Computed values

ScVO2(SeO3)2 [P2_1/c, no. 14], Sc self-interstitial (Sc_i), in the growth that favours it most; r2SCAN with HSE06 band edges (remark: further charges may be stable); formation energy with Fermi level in mid gap: 3.69 eV